Calculated properties

K3GdF6 [P21/c] by r2SCAN -> elastic constant C46 -1.2 GPa
MgMnP2O7 [P21/c] by r²SCAN+U -> elastic constant C44 52.0 GPa, elastic constant C55 58.9 GPa, elastic constant C66 68.7 GPa, elastic constant C15 -15.3 GPa, elastic constant C25 -20.1 GPa, elastic constant C35 8.8 GPa